pristine monoclinic HfO2(001), surface Hf atom (bonded to 6 O; 0.8 Å below the adsorbate-free surface's top heavy atom) beside intact adsorbed B2H6, areal coverage of 0.95 per square nanometer | r²SCAN ΔSCF on r²SCAN+rVV10 geometries (remark: its lab check passed, but had no case like this; the surface is metastable, as it has a lower form; at best metastable, as a reacted form is lower; a bond of the surface opens; less sure for a transition metal in a compound) | Hf 4f7/2 chemical shift referenced to the substrate's own Hf 4f7/2 line -0.17 eV | initial-state contribution to the Hf 4f7/2 core-level shift relative to the substrate peak -0.31 eV | core-hole screening contribution to the Hf 4f7/2 BE shift relative to the substrate signal 0.14 eV